Relaxed structures from a DFT study of these cases:
- cleavage on the (10-14) plane of AlN (P63mc); wurtzite structure
- the (10-14) surface of AlN (P63mc); wurtzite structure, cut between atomic planes 0.38 Å apart, with Al outermost on both sides

They can include metastable forms, forms that only their symmetry keeps from distorting, and reference structures, such as a clean host or a free molecule. Many lattices were held, and may come from another functional. Learned potentials proposed many of the starting structures, and made any amorphous part.

A slab (32 Al and 32 N atoms), relaxed in r2SCAN with the first 16 atoms held:
64
Lattice="3.1049 0 0 0 11.8506 0 0 0 30.2" pbc="T T F"
N 1.552 7.111 13.023
Al 0 6.051 13.182
Al 1.552 0.939 13.558
N 1.552 2.813 13.776
N 0 9.552 14.152
Al 1.552 8.491 14.311
Al 0 3.379 14.687
N 0 5.254 14.905
N 1.552 0.142 15.281
Al 0 10.932 15.44
Al 1.552 5.82 15.816
N 1.552 7.694 16.034
N 0 2.582 16.41
Al 1.552 1.521 16.568
Al 0 8.26 16.945
N 0 10.134 17.163
N 1.552 4.228 6.312
Al 0 3.457 6.615
Al 1.552 9.99 6.969
N 1.552 11.748 7.082
Al 1.552 5.733 7.412
N 0 6.703 7.474
Al 0 0.518 7.878
N 0 2.371 8.135
N 1.552 9.14 8.58
Al 0 8.035 8.678
Al 1.552 2.997 9.026
N 1.552 4.855 9.27
N 0 11.621 9.678
Al 1.552 10.591 9.819
Al 0 5.451 10.122
N 0 7.326 10.433
N 1.552 2.214 10.779
Al 0 1.165 10.925
Al 1.552 7.897 11.3
N 1.552 9.772 11.54
N 0 4.672 11.909
Al 1.552 3.624 12.025
Al 0 10.349 12.415
N 0 0.366 12.676
N 1.552 5.03 17.549
Al 0 3.97 17.676
Al 1.552 10.73 18.044
N 1.552 0.729 18.325
N 0 7.466 18.659
Al 1.552 6.394 18.821
Al 0 1.338 19.212
N 0 3.195 19.409
Al 0 8.854 19.852
N 1.552 9.909 19.853
Al 1.552 3.753 20.324
N 1.552 5.649 20.556
N 0 0.537 20.949
Al 1.552 11.401 21.038
Al 0 6.162 21.508
N 0 8.071 21.64
N 1.552 2.982 22.037
Al 1.552 8.815 22.19
Al 0 1.967 22.367
N 1.552 10.491 22.856
Al 1.552 4.487 23.117
N 0 5.356 23.159
Al 0 11.35 23.497
N 0 1.162 23.985

A slab (32 Al and 32 N atoms), relaxed in r2SCAN with the first 16 atoms held:
64
Lattice="3.1049 0 0 0 11.8506 0 0 0 30.2" pbc="T T F"
Al 0 10.349 13.023
N 0 0.373 13.242
N 1.552 7.111 13.618
Al 0 6.051 13.776
Al 1.552 0.939 14.152
N 1.552 2.813 14.37
N 0 9.552 14.747
Al 1.552 8.491 14.905
Al 0 3.379 15.281
N 0 5.254 15.499
N 1.552 0.142 15.876
Al 0 10.932 16.034
Al 1.552 5.82 16.41
N 1.552 7.694 16.628
N 0 2.582 17.005
Al 1.552 1.521 17.163
Al 0 7.629 6.412
N 0 9.358 6.554
N 1.552 4.206 6.901
Al 0 3.379 7.204
Al 1.552 10.047 7.305
N 1.552 11.812 7.725
N 0 6.676 7.978
Al 1.552 5.601 8.118
Al 0 0.512 8.481
N 0 2.406 8.768
N 1.552 9.159 9.127
Al 0 8.159 9.26
Al 1.552 2.976 9.653
N 1.552 4.871 9.879
N 0 11.622 10.286
Al 1.552 10.585 10.355
Al 0 5.456 10.775
N 0 7.317 10.987
N 1.552 2.221 11.387
Al 0 1.148 11.509
Al 1.552 7.917 11.868
N 1.552 9.772 12.138
N 0 4.663 12.514
Al 1.552 3.605 12.634
Al 0 8.27 17.518
N 0 10.137 17.775
N 1.552 5.022 18.179
Al 0 3.968 18.264
Al 1.552 10.701 18.664
N 1.552 0.733 18.869
N 0 7.479 19.274
Al 1.552 6.438 19.431
Al 0 1.275 19.736
N 0 3.165 20.055
N 1.552 9.926 20.402
Al 0 8.886 20.525
Al 1.552 3.816 20.859
N 1.552 5.645 21.189
N 0 0.522 21.451
Al 1.552 11.308 21.772
Al 0 6.242 22.129
N 0 8.087 22.309
Al 0 1.976 22.48
N 1.552 2.912 22.696
Al 1.552 8.911 22.974
N 1.552 10.604 23.425
Al 1.552 4.515 23.663
N 0 5.322 23.746

A slab (32 Al and 32 N atoms), relaxed in r2SCAN with the first 16 atoms held:
64
Lattice="3.1049 0 0 0 11.8506 0 0 0 30.3" pbc="T T F"
N 0 0.373 13.023
N 1.552 7.111 13.4
Al 0 6.051 13.558
Al 1.552 0.939 13.934
N 1.552 2.813 14.152
N 0 9.552 14.529
Al 1.552 8.491 14.687
Al 0 3.379 15.063
N 0 5.254 15.281
N 1.552 0.142 15.658
Al 0 10.932 15.816
Al 1.552 5.82 16.192
N 1.552 7.694 16.41
N 0 2.582 16.787
Al 1.552 1.521 16.945
Al 0 8.26 17.321
N 1.552 4.332 6.674
Al 0 3.499 6.953
N 0 8.406 7.021
Al 1.552 9.465 7.374
N 1.552 11.327 7.494
Al 1.552 5.862 7.723
N 0 6.998 7.688
Al 0 0.258 8.143
N 0 2.273 8.362
Al 0 8.1 9.23
N 1.552 9.041 9.238
Al 1.552 2.932 9.285
N 1.552 4.895 9.522
N 0 11.614 10.057
Al 1.552 10.593 10.201
Al 0 5.401 10.511
N 0 7.224 10.875
N 1.552 2.237 11.086
Al 0 1.163 11.252
Al 1.552 7.899 11.665
N 1.552 9.769 11.965
N 0 4.636 12.28
Al 1.552 3.591 12.389
Al 0 10.352 12.788
N 0 10.136 17.606
N 1.552 5.032 17.94
Al 0 3.976 18.049
Al 1.552 10.737 18.45
N 1.552 0.745 18.693
N 0 7.464 19.056
Al 1.552 6.398 19.211
Al 0 1.352 19.558
N 0 3.208 19.809
Al 0 8.87 20.237
N 1.552 9.92 20.251
Al 1.552 3.76 20.712
N 1.552 5.651 20.968
N 0 0.56 21.275
Al 1.552 11.41 21.433
Al 0 6.216 21.9
N 0 8.112 22.045
N 1.552 2.945 22.479
Al 1.552 8.911 22.57
Al 0 1.891 22.674
N 1.552 10.598 23.207
Al 1.552 4.528 23.452
N 0 5.37 23.539
Al 0 11.48 23.995

A slab (32 Al and 32 N atoms, net moment 0.9 μB), relaxed in r2SCAN with the first 16 atoms held:
64
Lattice="3.1049 0 0 0 11.8506 0 0 0 30.2" pbc="T T F"
N 1.552 7.111 13.023
Al 0 6.051 13.182
Al 1.552 0.939 13.558
N 1.552 2.813 13.776
N 0 9.552 14.152
Al 1.552 8.491 14.311
Al 0 3.379 14.687
N 0 5.254 14.905
N 1.552 0.142 15.281
Al 0 10.932 15.44
Al 1.552 5.82 15.816
N 1.552 7.694 16.034
N 0 2.582 16.41
Al 1.552 1.521 16.568
Al 0 8.26 16.945
N 0 10.134 17.163
N 1.552 4.223 6.313
Al 0 3.452 6.616
Al 1.552 10.01 6.969
N 1.552 11.766 7.077
Al 1.552 5.725 7.417
N 0 6.696 7.476
Al 0 0.524 7.879
N 0 2.375 8.141
N 1.552 9.139 8.57
Al 0 8.035 8.674
Al 1.552 2.997 9.031
N 1.552 4.855 9.272
N 0 11.618 9.677
Al 1.552 10.589 9.818
Al 0 5.45 10.124
N 0 7.327 10.43
N 1.552 2.212 10.782
Al 0 1.163 10.926
Al 1.552 7.896 11.3
N 1.552 9.77 11.538
N 0 4.673 11.909
Al 1.552 3.623 12.026
Al 0 10.348 12.415
N 0 0.364 12.675
N 1.552 5.031 17.548
Al 0 3.97 17.676
Al 1.552 10.73 18.045
N 1.552 0.729 18.322
N 0 7.466 18.659
Al 1.552 6.394 18.822
Al 0 1.338 19.211
N 0 3.196 19.408
Al 0 8.853 19.855
N 1.552 9.908 19.854
Al 1.552 3.752 20.323
N 1.552 5.649 20.556
N 0 0.537 20.945
Al 1.552 11.402 21.04
Al 0 6.16 21.509
N 0 8.07 21.642
N 1.552 2.981 22.035
Al 1.552 8.816 22.192
Al 0 1.965 22.365
N 1.552 10.493 22.857
Al 1.552 4.482 23.118
N 0 5.353 23.161
Al 0 11.352 23.502
N 0 1.166 23.981

A slab (32 Al and 32 N atoms, net moment 1.3 μB), relaxed in r2SCAN with the first 16 atoms held:
64
Lattice="3.1049 0 0 0 11.8506 0 0 0 30.2" pbc="T T F"
Al 0 10.349 13.023
N 0 0.373 13.242
N 1.552 7.111 13.618
Al 0 6.051 13.776
Al 1.552 0.939 14.152
N 1.552 2.813 14.37
N 0 9.552 14.747
Al 1.552 8.491 14.905
Al 0 3.379 15.281
N 0 5.254 15.499
N 1.552 0.142 15.876
Al 0 10.932 16.034
Al 1.552 5.82 16.41
N 1.552 7.694 16.628
N 0 2.582 17.005
Al 1.552 1.521 17.163
Al 0 7.627 6.402
N 0 9.36 6.548
N 1.552 4.21 6.904
Al 0 3.39 7.207
Al 1.552 10.028 7.299
N 1.552 11.8 7.735
N 0 6.678 7.977
Al 1.552 5.609 8.118
Al 0 0.514 8.49
N 0 2.404 8.765
N 1.552 9.162 9.129
Al 0 8.158 9.255
Al 1.552 2.979 9.652
N 1.552 4.871 9.878
N 0 11.622 10.284
Al 1.552 10.579 10.361
Al 0 5.457 10.774
N 0 7.318 10.985
N 1.552 2.221 11.385
Al 0 1.15 11.511
Al 1.552 7.915 11.868
N 1.552 9.772 12.137
N 0 4.663 12.513
Al 1.552 3.606 12.635
Al 0 8.268 17.521
N 0 10.136 17.772
N 1.552 5.022 18.177
Al 0 3.968 18.266
Al 1.552 10.699 18.664
N 1.552 0.732 18.867
N 0 7.476 19.276
Al 1.552 6.435 19.434
Al 0 1.274 19.736
N 0 3.164 20.054
N 1.552 9.923 20.398
Al 0 8.884 20.528
Al 1.552 3.811 20.862
N 1.552 5.641 21.192
N 0 0.518 21.448
Al 1.552 11.305 21.77
Al 0 6.241 22.132
N 0 8.086 22.312
Al 0 1.965 22.488
N 1.552 2.905 22.698
Al 1.552 8.913 22.979
N 1.552 10.607 23.422
Al 1.552 4.51 23.662
N 0 5.317 23.748

A slab (32 Al and 32 N atoms, net moment 0.9 μB), relaxed in r2SCAN with the first 16 atoms held:
64
Lattice="3.1049 0 0 0 11.8506 0 0 0 30.3" pbc="T T F"
N 0 0.373 13.023
N 1.552 7.111 13.4
Al 0 6.051 13.558
Al 1.552 0.939 13.934
N 1.552 2.813 14.152
N 0 9.552 14.529
Al 1.552 8.491 14.687
Al 0 3.379 15.063
N 0 5.254 15.281
N 1.552 0.142 15.658
Al 0 10.932 15.816
Al 1.552 5.82 16.192
N 1.552 7.694 16.41
N 0 2.582 16.787
Al 1.552 1.521 16.945
Al 0 8.26 17.321
N 1.552 4.349 6.671
Al 0 3.51 6.951
N 0 8.407 7.014
Al 1.552 9.491 7.376
N 1.552 11.343 7.477
Al 1.552 5.871 7.726
N 0 7.021 7.674
Al 0 0.262 8.129
N 0 2.284 8.359
Al 0 8.104 9.247
N 1.552 9.044 9.224
Al 1.552 2.936 9.282
N 1.552 4.906 9.52
N 0 11.619 10.05
Al 1.552 10.6 10.193
Al 0 5.402 10.515
N 0 7.225 10.879
N 1.552 2.24 11.082
Al 0 1.162 11.251
Al 1.552 7.901 11.674
N 1.552 9.77 11.958
N 0 4.636 12.278
Al 1.552 3.589 12.392
Al 0 10.353 12.788
N 0 10.136 17.601
N 1.552 5.03 17.937
Al 0 3.974 18.054
Al 1.552 10.736 18.451
N 1.552 0.744 18.689
N 0 7.462 19.054
Al 1.552 6.395 19.212
Al 0 1.348 19.559
N 0 3.205 19.809
Al 0 8.866 20.24
N 1.552 9.917 20.247
Al 1.552 3.752 20.716
N 1.552 5.647 20.967
N 0 0.555 21.27
Al 1.552 11.405 21.435
Al 0 6.211 21.901
N 0 8.108 22.046
N 1.552 2.936 22.478
Al 1.552 8.903 22.581
Al 0 1.876 22.683
N 1.552 10.593 23.204
Al 1.552 4.518 23.453
N 0 5.362 23.538
Al 0 11.47 24.004

A slab (32 Al and 32 N atoms, net moment 0.3 μB), relaxed in r2SCAN with the first 16 atoms held:
64
Lattice="3.1049 0 0 0 11.8506 0 0 0 30.2" pbc="T T F"
N 1.552 7.111 13.023
Al 3.104 6.051 13.182
Al 1.552 0.939 13.558
N 1.552 2.813 13.776
N 3.104 9.552 14.152
Al 1.552 8.491 14.311
Al 3.104 3.379 14.687
N 3.104 5.254 14.905
N 1.552 0.142 15.281
Al 3.104 10.932 15.44
Al 1.552 5.82 15.816
N 1.552 7.694 16.034
N 3.104 2.582 16.41
Al 1.552 1.521 16.568
Al 3.104 8.26 16.945
N 3.104 10.134 17.163
N 1.552 4.265 6.292
Al 3.104 3.519 6.566
N 3.104 11.155 6.656
Al 1.552 10.282 6.984
Al 1.552 5.801 7.399
N 3.104 6.741 7.441
Al 3.104 0.547 7.988
N 3.104 2.363 8.062
N 1.552 9.226 8.491
Al 3.104 8.092 8.614
Al 1.552 3.031 9.02
N 1.552 4.86 9.238
N 3.104 11.636 9.679
Al 1.552 10.538 9.848
Al 3.104 5.483 10.086
N 3.104 7.366 10.391
N 1.552 2.225 10.745
Al 3.104 1.189 10.958
Al 1.552 7.885 11.3
N 1.552 9.775 11.54
N 3.104 4.688 11.874
Al 1.552 3.644 12.034
Al 3.104 10.342 12.447
N 3.104 0.368 12.65
N 1.552 5.027 17.536
Al 3.104 3.965 17.695
Al 1.552 10.713 18.081
N 1.552 0.726 18.284
N 3.104 7.452 18.658
Al 1.552 6.383 18.843
Al 3.104 1.303 19.208
N 3.104 3.177 19.406
N 1.552 9.889 19.826
Al 3.104 8.836 19.9
Al 1.552 3.713 20.333
N 1.552 5.606 20.569
N 3.104 0.526 20.903
Al 1.552 11.333 21.113
Al 3.104 6.153 21.525
N 3.104 8.038 21.67
N 1.552 2.904 22.055
Al 3.104 1.868 22.298
Al 1.552 8.825 22.28
N 1.552 10.494 22.801
Al 1.552 4.44 23.092
N 3.104 5.298 23.162
Al 1.552 0.095 23.882
N 3.104 0.992 23.937

A slab (32 Al and 32 N atoms), relaxed in r2SCAN with the first 16 atoms held:
64
Lattice="3.1049 0 0 0 11.8506 0 0 0 30.2" pbc="T T F"
Al 3.104 10.349 13.023
N 3.104 0.373 13.242
N 1.552 7.111 13.618
Al 3.104 6.051 13.776
Al 1.552 0.939 14.152
N 1.552 2.813 14.37
N 3.104 9.552 14.747
Al 1.552 8.491 14.905
Al 3.104 3.379 15.281
N 3.104 5.254 15.499
N 1.552 0.142 15.876
Al 3.104 10.932 16.034
Al 1.552 5.82 16.41
N 1.552 7.694 16.628
N 3.104 2.582 17.005
Al 1.552 1.521 17.163
N 1.552 8.747 6.131
Al 3.104 7.92 6.457
N 1.552 4.291 6.878
Al 3.104 3.471 7.182
Al 1.552 10.05 7.431
N 1.552 11.811 7.641
N 3.104 6.781 7.93
Al 1.552 5.705 8.077
Al 3.104 0.535 8.443
N 3.104 2.423 8.708
N 1.552 9.184 9.13
Al 3.104 8.127 9.307
Al 1.552 3.005 9.621
N 1.552 4.908 9.833
N 3.104 11.649 10.247
Al 1.552 10.618 10.389
Al 3.104 5.452 10.764
N 3.104 7.325 10.995
N 1.552 2.239 11.354
Al 3.104 1.167 11.513
Al 1.552 7.912 11.905
N 1.552 9.78 12.111
N 3.104 4.668 12.49
Al 1.552 3.607 12.646
Al 3.104 8.256 17.549
N 3.104 10.133 17.737
N 1.552 5.011 18.173
Al 3.104 3.959 18.292
Al 1.552 10.678 18.658
N 1.552 0.721 18.856
N 3.104 7.46 19.263
Al 1.552 6.427 19.478
Al 3.104 1.234 19.745
N 3.104 3.124 20.065
N 1.552 9.93 20.354
Al 3.104 8.844 20.578
Al 1.552 3.808 20.872
N 1.552 5.614 21.211
N 3.104 0.466 21.481
Al 1.552 11.23 21.735
Al 3.104 6.3 22.181
N 3.104 8.084 22.251
Al 3.104 1.979 22.442
N 1.552 2.891 22.681
Al 3.104 9.508 23.344
N 1.552 10.441 23.399
Al 1.552 4.519 23.631
N 3.104 5.301 23.767
